{"formula": "barium strontium gold germanide BaSrAuGe3", "sg": "Fmmm", "case": "neutral gold vacancy (V_Au)", "xc": "r2SCAN with the RPA's correction", "gold vacancy energy E_vac with the random-phase approximation (RPA) correction [eV]": 1.33}